{"formula": "thermal ALD of CuAl on Al/Cu-terminated η2-CuAl(001) (axes b < c < a) from [Cu(Me-amd)]2, then Al(CH3CH(CH2)CH3)3", "case": "doses: 10 Pa for 2 s then 100 Pa for 10 s, with 5 s purges, Me-amd: N,N'-dimethylacetamidinate", "xc": "a mean-field microkinetic model on rev-vdW-DF2 (worse than guessing on published processes)", "remark": "this model missed its lab check; growth from the precursor alone may be false; the precursor already loosens a ligand as it lands; the model has no sink for the precursor's carbon, so any that stays limits growth; unlimited, CVD-like growth from an endless supply of gas, off the film's composition, with solid C favoured; the amount may depend on the film's assumed reach; the co-reactant alone keeps depositing its own metal", "net Al GPC at 400 °C [atoms/nm²]": 7.2e+06, "net Cu GPC at 400 °C [atoms/nm²]": 350}